Computed values

Within DFT (r2SCAN), a Ru dopant on a Ge site in tetragonal GeSi3 (space group P-4m2) (alloy with ordered site occupancies) (remark: may be far off, from a poor partition) is found to have a ruthenium Bader net charge at a total defect charge of 0 of -1.31 e.